Computed values

formula & symmetry & system & functional & magnetic moment [μB/atom] \\
\hline
Sn₂NiF₆ & P3̄ & spins alternating (10-10) planes & B3LYP & 0.00 \\